Simulation summary

1. SnAuMg₂ in No. 123: r²SCAN (ρλ)_max (worst transport axis) 10.9 ×10⁻¹⁶ Ω m²
2. Cr₅B₂P in No. 140: r²SCAN (ρλ)_max (worst transport axis) 15.9 ×10⁻¹⁶ Ω m², degree of transport spin polarisation -20 %
3. Pt₂CoZr₅ in No. 55: r²SCAN (ρλ)_max (worst transport axis) 30.6 ×10⁻¹⁶ Ω m²
4. CoBaGe₂ in No. 63: r²SCAN (ρλ)_max (worst transport axis) 147 ×10⁻¹⁶ Ω m²
5. PdZr₃Sc₃Te₂ in No. 189: r²SCAN (ρλ)_max (worst transport axis) 83.1 ×10⁻¹⁶ Ω m²
6. Ga₈Ir₃Ho₃ in No. 71: r²SCAN (ρλ)_max (worst transport axis) 34.7 ×10⁻¹⁶ Ω m²
7. FeTb₆Sb₂ in No. 189: r2SCAN+rVV10 (ρλ)_max (worst transport axis) 35.8 ×10⁻¹⁶ Ω m², degree of transport spin polarisation -12 %
8. ScPtAg2 in I4/mmm: r²SCAN (ρλ)_max (worst transport axis) 19.6 ×10⁻¹⁶ Ω m²